(101) face of alpha-cristobalite SiO2 with 2.4 O-bound trimethylsilyl groups and 2.4 OH groups per square nanometre, C atom (in a molecule with no bond to the surface; bonded to 3 H and C) of intact adsorbed BuPO3H2, coverage 0.61 × 10¹⁴ cm⁻² | PBEsol ΔSCF on r2SCAN+rVV10 geometries (remark: its lab check passed, but had no case like this; one of several forms of this termination) | BE(C 1s) relative to E_vac of the surface prior to adsorption (single-line experimental calibration): 290.05 eV
alpha-quartz germanium(IV) oxide in P3_121, nearest-neighbor Al_Ge–V_O pair, charge 0, spin 1/2, about C1 symmetry, nucleus: O with 2 Ge at 1.74 Å, 4.43 Å from the atom with the most spin | HSE06 | a_iso(¹⁷O): -7.62 MHz | axial component of the ¹⁷O hyperfine tensor, (A∥ − A_iso)/2: -1.03 MHz | ¹⁷O quadrupolar coupling constant CQ: -7.64 MHz | η_EFG: 0.56 | local spin population from Voronoi analysis: 0.006 electrons | Ns↑ − Ns↓ in the atom's PAW sphere: 0.001 electrons